Calculated properties

formula	symmetry	system	functional	remark	result
Zr3CrO	#63	-	PBEsol+DMFT	-	calculated energy band gap 0.00 eV
Au3In3BiSb2	#156	Pt on the Au site (PtAu) (next to 4 In and 4 Sb), 1 of 12 replaced	HISS	doubtful	DOS within ~0.4 eV of E_F 0.345 states/eV per atom
RhAg8	#139	(001)-oriented surface, 8.1 Å thick layer	r2SCAN	-	surface energy per unit area 1.13 J/m²
Sr2CuO3	Immm	P substituting for O (next to 2 Cu), 1 in 15	HISS	doubtful: the cells may be in different spin or electronic states, so their differences needn't come from the stated change	DOS within ~0.4 eV of E_F 0.007 states/eV per atom